First-principles data

Crystal & Symmetry & Theory & Remark & Highest zone-center phonon [cm⁻¹] \\
\hline
CsClF2 & P63/mmc & BLYP & without LO-TO splitting & 541 \\